BaSrZrS₄ (No. 11) (on the lattice of BaSrTiS4) was studied in PBEsol, where its min. optical phonon freq. at Γ (imag. as negative) equals -68.36 cm-1, its orientationally averaged electronic relative permittivity ε_r,∞ equals 5.720 and its n_avg (long-wavelength limit, mean over directions) equals 2.392.
KLu₂FeSe₆ (No. 148) was studied in PBEsol, where its min. optical phonon freq. at Γ (imag. as negative) equals 14.69 cm-1.
K₂TaSCl₅ (No. 107) was studied in r2SCAN, where its min. optical phonon freq. at Γ (imag. as negative) equals -44.68 cm-1, its orientationally averaged electronic relative permittivity ε_r,∞ equals 3.167, its n_avg (long-wavelength limit, mean over directions) equals 1.780 and its optical birefringence (extraordinary minus ordinary) equals 0.070.
Within PBEsol, Y₂N (No. 166) is found to have a min. optical phonon freq. at Γ (imag. as negative) of 27.29 cm-1.
Within PET-OMAD-S (machine-learned potential), TaW₂Mo (No. 71) (at 16 GPa) is found to have a min. optical phonon freq. at Γ (imag. as negative) of 153.7 cm-1.
ordered In₀.₂Ga₀.₈P₀.₄As₀.₆ (No. 160) was studied in PBEsol, where its min. optical phonon freq. at Γ (imag. as negative) equals 41.05 cm-1, its lattice thermal conductivity at 300 K, averaged over x, y and z equals 23.43 W/m·K, its phonon thermal conductivity perpendicular to the c-axis at 300 K equals 26.45 W/m·K and its average κ_L at 300 K (isotopically pure) equals 23.78 W/m·K.
Within r2SCAN, LuInOS (Cmme) is found to have a min. optical phonon freq. at Γ (imag. as negative) of -122.9 cm-1.
Within WC, L12 VCo₃ is found to have a min. optical phonon freq. at Γ (imag. as negative) of 204.4 cm-1.
Cs2SiF6 (Fm-3m) was studied in r2SCAN, where its min. optical phonon freq. at Γ (imag. as negative) equals 67.60 cm-1.
calcium dioxide (No. 15) (+1% uniaxial strain along [010]) was studied in r²SCAN+D4, where its min. optical phonon freq. at Γ (imag. as negative) equals 172.2 cm-1, its orientationally averaged electronic relative permittivity ε_r,∞ equals 3.208 and its n_avg (long-wavelength limit, mean over directions) equals 1.791. As measured, unstrained CaO2 (tetragonal, I4/mmm) has a refractive index of 1.895 (at 589 nm).
Within PBEsol, Ca2HgF6 (Immm) (+2.4% biaxial strain in the (001) plane) is found to have a min. optical phonon freq. at Γ (imag. as negative) of 83.27 cm-1, an orientationally averaged electronic relative permittivity ε_r,∞ of 2.722 and a n_avg (long-wavelength limit, mean over directions) of 1.650.
Within PBEsol, PtPdIn (No. 12) (+1.8% shear strain between [010] and [001]) is found to have a min. optical phonon freq. at Γ (imag. as negative) of 73.94 cm-1.
Within r2SCAN, BaCa₂PBi (No. 99) is found to have a min. optical phonon freq. at Γ (imag. as negative) of 55.40 cm-1.
FeAsTe (No. 14) (-1% uniaxial strain along [010]) was studied in HSE06, where its min. optical phonon freq. at Γ (imag. as negative) equals 108.1 cm-1.
V₂Rh (No. 227) (on the lattice of Fe2Rh) was studied in HSE06, where its min. optical phonon freq. at Γ (imag. as negative) equals 126.1 cm-1.
HfTi3Mo2Pt2 (I4mm) (+2.4% biaxial strain in the (110) plane) was studied in r2SCAN, where its min. optical phonon freq. at Γ (imag. as negative) equals 62.27 cm-1.